First-principles data

Formula	Case	Theory	Remark	Result
a-SiO₂ with 4.1 F/nm²	ligand transfer F* + HI → I* + HF, which hands I to a top Si atom (originally bonded to 3 O and 1 F), 1.45 nm² cell	RPBE//r2SCAN+rVV10	r2SCAN+rVV10 missed its lab check on barriers; one patch of a glass that a learned potential made; the surface is metastable, as it has a lower form	E_a from the adsorbed state 1.57 eV; apparent activation barrier relative to the separated reactants 2.00 eV; E_a,rev (from the adsorbed products) 1.25 eV; overall barrier including desorption (largest rise from any state to a later one) 2.00 eV
(111) surface of silicon with every outermost atom terminated by a single hydrogen atom	etch step (*Si)2SiI2 + HI(g) → (*Si)SiI3 + *SiH (HI breaking the Si-Si back bond; once the site has reacted with 1 HI), 1.15 nm² cell	rev-vdW-DF2//r2SCAN+rVV10	r2SCAN+rVV10 missed its lab check on barriers; a higher saddle may lie on the way; other bonds change too	E_a (from the adsorbed state) 1.62 eV; transition state energy E_TS referenced to the free reactants 1.34 eV; reverse barrier from an intermediate 1.07 eV; ΔE‡_overall (maximum of E_j − E_i with state j after state i) 1.62 eV